r2SCAN on HSE06 geometries predicts that S_O-Ag_Zn in wurtzite zinc(II) oxide (charge 0, spin 1/2, about C3v symmetry, nucleus: Zn with 3 O at 1.95 to 1.96 Å and 1 S at 2.27 Å, 3.78 Å from the atom with the most spin, mean of 3 alike) has a quadrupole coupling eQVzz/h of ⁶⁷Zn of 12.6 MHz and a net spin on the atom (in its Voronoi cell) of 0.008 electrons. PBEsol on HSE06 geometries gives Zn_Al-Ti_Al in w-aluminum nitride (charge +1, spin 1/2, about Cs symmetry, nucleus: Zn with 4 N at 1.95 to 2.21 Å, part of the defect, 2.21 Å from the atom with the most spin) a quadrupole coupling eQVzz/h of ⁶⁷Zn of 40.4 MHz and a net spin on the atom (in its Voronoi cell) of 0.060 electrons. r2SCAN on HSE06 geometries gives Zn_Al-Zn_Al in alpha-aluminium oxide in R3̄c, #167 (charge 0, spin 1, about Ci symmetry, nucleus: Zn with 6 O at 1.91 to 2.16 Å, part of the defect, 1.98 Å from the atom with the most spin, mean of 2 alike) (remark: HSE06, which gave the structure, may spread the hole too far; the sign means little, as η is near 1) a quadrupole coupling eQVzz/h of ⁶⁷Zn of -9.40 MHz. r2SCAN on HSE06 geometries predicts that Fᵢ-W_In in IGZO in P2/m, #10 (Ga and Zn ordered in rows, charge +1, spin 1/2, on the In site with 6 O at a mean 2.19 Å, about Cs symmetry, nucleus: Zn with 4 O at 1.96 to 2.05 Å, 3.52 Å from the atom with the most spin, mean of 2 alike) (remark: sensitive to the k-mesh) has a quadrupole coupling eQVzz/h of ⁶⁷Zn of 10.7 MHz and a net spin on the atom (in its Voronoi cell) of 0.001 electrons. PBEsol on HSE06 geometries gives Zn_In-F_O in bixbyite indium sesquioxide in Ia3̄, #206 (charge +1, spin 1/2, on the In site with 6 O at a mean 2.19 Å, about C1 symmetry, nucleus: Zn with 5 O at 2.04 to 2.12 Å, part of the defect, 2.06 Å from the atom with the most spin) a quadrupole coupling eQVzz/h of ⁶⁷Zn of 13.5 MHz and a net spin on the atom (in its Voronoi cell) of 0.060 electrons.